Simulation summary

Formula  Case  Functional  Remark  Result
α-cristobalite SiO2(101) slab with single (Q3) silanols at a coverage of 4.9 nm⁻²  C atom (in a molecule with no bond to the surface; bonded to 3 H and C) of intact adsorbed BuOH, coverage 0.61 per nm²  HSE06 ΔSCF on r2SCAN+rVV10 geometries  its lab check passed, but had no case like this  EB(C 1s) (adsorbate-free surface E_vac = 0, calibrated to one experimental line) 290.29 eV
COOH on Cl/Mo(110) at an Cl precoverage of 8.9 atoms/nm²  1.12 nm² cell  optB88-vdW//rev-vdW-DF2  the same calculation in rev-vdW-DF2 missed its lab check on clean surfaces; the layer rearranges into a higher form than its reference, and a lower one may exist  formation energy relative to H2O(g), CH4(g) and H2(g) 2.07 eV; coverage-induced change in adsorption energy from the clean surface (positive if weaker) 1.56 eV
CHNH2* → NH2* + CH* on Si-terminated PtSi(011) (b < a < c)  -  RPBE//rev-vdW-DF2  not checked against measurements; the surface itself rearranges  reaction energy for separately adsorbed reactants and products -0.05 eV
amorphous In-Ga-Zn oxide (In:Ga:Zn = 1:3:2)  Ga atom (bonded to 4 O at 1.81 to 1.89 Å) (the lower in coupling of 2 such), defect-free, quenched sample 4  r2SCAN with semicore states  such values missed their lab check; a learned potential made the glass; the sign means little, as η is near 1  C_Q(⁷¹Ga) 15.0 MHz